Task: estimate the HSE06 on r²SCAN+rVV10 geometries result for antipolar orthorhombic (Pbca) HfO2 with Mn on 6.25% of the cation sites and compensating vacancies on 3.12% of the O sites (stress-free, one quasi-random Hf30Mn2O62 cell) (remark: not checked against measurements).
Answer: highest occupied energy level vs. that of the polar Pca2_1 polymorph, aligned on the anions -0.17 eV and conduction band edge relative to that of the polar Pca21 phase, with levels aligned at the anions -0.03 eV

Q: What does HSE06 on r²SCAN+rVV10 geometries give for Ge-doped tetragonal Hf0.5Zr0.5O2 (P42/nmc) with 3.12% of the cation sites substituted (zero pressure, one Zr16Hf15GeO64 SQS) (remark: not checked against measurements)?
A: The highest occupied energy level vs. that of the polar Pca2_1 polymorph, aligned on the anions is -0.13 eV and the conduction band edge relative to that of the polar Pca21 phase, with levels aligned at the anions is 0.26 eV.

Q: What does HSE06 on r²SCAN+rVV10 geometries give for P21/c Hf0.5Zr0.5O2 with 3.12% of the cations replaced by Ba, charge-balanced by O vacancies at 1.56% site concentration (zero pressure, one Zr16Hf15BaO63 SQS) (remark: not checked against measurements)?
A: The highest occupied energy level vs. that of the polar Pca2_1 polymorph, aligned on the anions is 0.05 eV and the conduction band edge relative to that of the polar Pca21 phase, with levels aligned at the anions is 0.01 eV.

Q: What does HSE06 on r²SCAN+rVV10 geometries give for Ti-doped orthorhombic Pbcn Hf0.5Zr0.5O2 with 9.38% of cation sites doped (zero pressure, one Zr15Hf14Ti3O64 SQS) (remark: not checked against measurements)?
A: The highest occupied energy level vs. that of the polar Pca2_1 polymorph, aligned on the anions is -0.36 eV and the conduction band edge relative to that of the polar Pca21 phase, with levels aligned at the anions is 0.18 eV.

Task: estimate the HSE06 on r²SCAN+rVV10 geometries result for Y,Ge-codoped t-HfO2 (P42/nmc) with 12.5% Y and 6.25% Ge on the cation sublattice and 3.12% of O sites vacant for charge compensation (zero pressure, one Hf26Y4Ge2O62 SQS) (remark: not checked against measurements; the tetragonal cell is distorted, and is tetragonal only on average).
Answer: highest occupied energy level vs. that of the polar Pca2_1 polymorph, aligned on the anions -0.08 eV and conduction band edge relative to that of the polar Pca21 phase, with levels aligned at the anions 0.59 eV

Q: What does HSE06 on r²SCAN+rVV10 geometries give for non-polar orthorhombic Hf0.5Zr0.5O2 (space group Pbcn) co-doped with 6.25 cat.% Lu and 6.25 cat.% Ta (zero pressure, one Hf14Zr14Lu2Ta2O64 SQS) (remark: not checked against measurements)?
A: The highest occupied energy level vs. that of the polar Pca2_1 polymorph, aligned on the anions is -0.37 eV and the conduction band edge relative to that of the polar Pca21 phase, with levels aligned at the anions is 0.12 eV.

Q: What does HSE06 on r²SCAN+rVV10 geometries give for P42/nmc tetragonal Hf0.5Zr0.5O2, Pb on 3.12% of cation sites, compensating O vacancies on 1.56% of O sites (zero pressure, one Zr16Hf15PbO63 SQS) (remark: not checked against measurements)?
A: The highest occupied energy level vs. that of the polar Pca2_1 polymorph, aligned on the anions is 0.18 eV and the conduction band edge relative to that of the polar Pca21 phase, with levels aligned at the anions is 0.33 eV.

Task: estimate the HSE06 on r²SCAN+rVV10 geometries result for non-polar orthorhombic (Pbcn) Hf0.5Zr0.5O2 with Ti on 18.8% of the cation sites (stress-free, one quasi-random Hf13Zr13Ti6O64 cell) (remark: not checked against measurements).
Answer: highest occupied energy level vs. that of the polar Pca2_1 polymorph, aligned on the anions -0.34 eV and conduction band edge relative to that of the polar Pca21 phase, with levels aligned at the anions 0.25 eV

Task: estimate the HSE06 on r²SCAN+rVV10 geometries result for P21/c ZrO2 with 6.25% of the cations replaced by Ca, charge-balanced by O vacancies at 3.12% site concentration (zero pressure, one Zr30Ca2O62 SQS) (remark: not checked against measurements; the polar phase is strongly distorted).
Answer: highest occupied energy level vs. that of the polar Pca2_1 polymorph, aligned on the anions -0.07 eV and conduction band edge relative to that of the polar Pca21 phase, with levels aligned at the anions -0.45 eV

Task: estimate the HSE06 on r²SCAN+rVV10 geometries result for antipolar orthorhombic (Pbca) ZrO2 with La on 12.5% of the cation sites and compensating vacancies on 3.12% of the O sites, with the dopants clustered on neighbouring sites (no external stress, supercell composition Zr28La4O62) (remark: not checked against measurements; the polar phase is strongly distorted).
Answer: highest occupied energy level vs. that of the polar Pca2_1 polymorph, aligned on the anions 0.10 eV and conduction band edge relative to that of the polar Pca21 phase, with levels aligned at the anions 0.14 eV

Q: What does HSE06 on r²SCAN+rVV10 geometries give for non-polar orthorhombic (Pbcn) HfO2 with Al on 12.5% of the cation sites and compensating vacancies on 3.12% of the O sites, with the dopants clustered on neighbouring sites (no external stress, supercell composition Hf28Al4O62) (remark: not checked against measurements)?
A: The highest occupied energy level vs. that of the polar Pca2_1 polymorph, aligned on the anions is -0.13 eV and the conduction band edge relative to that of the polar Pca21 phase, with levels aligned at the anions is 0.04 eV.

Q: What does HSE06 on r²SCAN+rVV10 geometries give for antipolar orthorhombic ZrO2 (Pbca) with 12.5 cat.% Y, 6.25 cat.% Si and charge-compensating oxygen vacancies (3.12% of O sites) (zero pressure, one Zr26Y4Si2O62 SQS) (remark: not checked against measurements)?
A: The highest occupied energy level vs. that of the polar Pca2_1 polymorph, aligned on the anions is -0.08 eV and the conduction band edge relative to that of the polar Pca21 phase, with levels aligned at the anions is -0.15 eV.

Q: What does HSE06 on r²SCAN+rVV10 geometries give for Pbca-phase Hf0.5Zr0.5O2:Ge (Ge on 3.12% of cation sites) containing uncompensated vacancies on 3.12% of O sites (zero pressure, one Zr16Hf15GeO62 SQS) (remark: not checked against measurements)?
A: The highest occupied energy level vs. that of the polar Pca2_1 polymorph, aligned on the anions is 0.53 eV and the conduction band edge relative to that of the polar Pca21 phase, with levels aligned at the anions is -0.07 eV.

Task: estimate the HSE06 on r²SCAN+rVV10 geometries result for antipolar orthorhombic (Pbca) HfO2 with Al on 6.25% of the cation sites and Ta on 6.25% of the cation sites (stress-free, one quasi-random Hf28Al2Ta2O64 cell) (remark: not checked against measurements).
Answer: highest occupied energy level vs. that of the polar Pca2_1 polymorph, aligned on the anions -0.06 eV and conduction band edge relative to that of the polar Pca21 phase, with levels aligned at the anions -0.15 eV

Q: What does HSE06 on r²SCAN+rVV10 geometries give for antipolar Pbca-HfO2 with 6.25% of the host cations replaced by carbon (zero pressure, one Hf30C2O64 SQS) (remark: not checked against measurements)?
A: The highest occupied energy level vs. that of the polar Pca2_1 polymorph, aligned on the anions is -0.05 eV and the conduction band edge relative to that of the polar Pca21 phase, with levels aligned at the anions is -0.14 eV.

Task: estimate the HSE06 on r²SCAN+rVV10 geometries result for Y,F-codoped t-Hf0.5Zr0.5O2 (P42/nmc) with 6.25% Y on the cation sublattice and 3.12% F on the anion sublattice (zero pressure, one Hf15Zr15Y2O62F2 SQS) (remark: not checked against measurements).
Answer: highest occupied energy level vs. that of the polar Pca2_1 polymorph, aligned on the anions -0.15 eV and conduction band edge relative to that of the polar Pca21 phase, with levels aligned at the anions 0.07 eV

Q: What does HSE06 on r²SCAN+rVV10 geometries give for Ga,Sc-codoped t-ZrO2 (P42/nmc) with 6.25% Ga and 6.25% Sc on the cation sublattice and 3.12% of O sites vacant for charge compensation (zero pressure, one Zr28Ga2Sc2O62 SQS) (remark: not checked against measurements; the polar phase is strongly distorted)?
A: The highest occupied energy level vs. that of the polar Pca2_1 polymorph, aligned on the anions is -0.06 eV and the conduction band edge relative to that of the polar Pca21 phase, with levels aligned at the anions is 0.10 eV.

Task: estimate the HSE06 on r²SCAN+rVV10 geometries result for m-HfO2 (space group P21/c) with substitutional Ta at 3.12% of cation sites and N at 1.56% of anion sites (zero pressure, one Hf31TaO63N SQS) (remark: not checked against measurements).
Answer: highest occupied energy level vs. that of the polar Pca2_1 polymorph, aligned on the anions -0.11 eV and conduction band edge relative to that of the polar Pca21 phase, with levels aligned at the anions -0.08 eV

Task: estimate the HSE06 on r²SCAN+rVV10 geometries result for Al,Y-codoped t-HfO2 (P42/nmc) with 6.25% Al and 6.25% Y on the cation sublattice and 3.12% of O sites vacant for charge compensation (zero pressure, one Hf28Al2Y2O62 SQS) (remark: not checked against measurements; the polar phase is strongly distorted; the tetragonal cell is distorted, and is tetragonal only on average).
Answer: highest occupied energy level vs. that of the polar Pca2_1 polymorph, aligned on the anions -0.01 eV and conduction band edge relative to that of the polar Pca21 phase, with levels aligned at the anions 0.14 eV

Task: estimate the HSE06 on r²SCAN+rVV10 geometries result for HfO2 with the monoclinic P21/c structure and 75% cationic substitution by Zr (zero pressure, one Zr24Hf8O64 SQS) (remark: not checked against measurements).
Answer: highest occupied energy level vs. that of the polar Pca2_1 polymorph, aligned on the anions 0.01 eV and conduction band edge relative to that of the polar Pca21 phase, with levels aligned at the anions -0.29 eV

Task: estimate the HSE06 on r²SCAN+rVV10 geometries result for non-polar orthorhombic HfO2 (space group Pbcn) co-doped with 12.5 cat.% Al and 12.5 cat.% Ta (zero pressure, one Hf24Al4Ta4O64 SQS) (remark: not checked against measurements).
Answer: highest occupied energy level vs. that of the polar Pca2_1 polymorph, aligned on the anions -0.22 eV and conduction band edge relative to that of the polar Pca21 phase, with levels aligned at the anions -0.12 eV

Task: estimate the HSE06 on r²SCAN+rVV10 geometries result for antipolar Pbca-ZrO2 with 18.8% of the host cations replaced by samarium and 4.69% of the oxygen sites left vacant to compensate (zero pressure, one Zr26Sm6O61 SQS) (remark: not checked against measurements; the polar phase is strongly distorted; a more distorted form of the stress-free antipolar phase is lower; 4f levels left out).
Answer: highest occupied energy level vs. that of the polar Pca2_1 polymorph, aligned on the anions -0.11 eV and conduction band edge relative to that of the polar Pca21 phase, with levels aligned at the anions -0.11 eV

Task: estimate the HSE06 on r²SCAN+rVV10 geometries result for P21/c HfO2 with 12.5% of the cations replaced by Fe, charge-balanced by O vacancies at 3.12% site concentration (zero pressure, one Hf28Fe4O62 SQS) (remark: not checked against measurements).
Answer: highest occupied energy level vs. that of the polar Pca2_1 polymorph, aligned on the anions -0.06 eV and conduction band edge relative to that of the polar Pca21 phase, with levels aligned at the anions 0.09 eV

Q: What does HSE06 on r²SCAN+rVV10 geometries give for Yb-doped Pbcn HfO2 (6.25 cat.% Yb) with compensating O vacancies on 1.56% of O sites (zero pressure, one Hf30Yb2O63 SQS) (remark: not checked against measurements; 4f levels left out)?
A: The highest occupied energy level vs. that of the polar Pca2_1 polymorph, aligned on the anions is -0.30 eV and the conduction band edge relative to that of the polar Pca21 phase, with levels aligned at the anions is -0.04 eV.